{"compound": "K2MoOF5", "space_group": "I4mm", "method": "HSE06", "average volume per atom [Å^3/atom]": 18}
{"compound": "tetragonal Zr₈Cu", "space_group": "I4/mmm, #139", "method": "PBEsol", "density of electronic states g(E) within roughly 0.2 eV on either side of the Fermi level [states/eV per atom]": 1.307}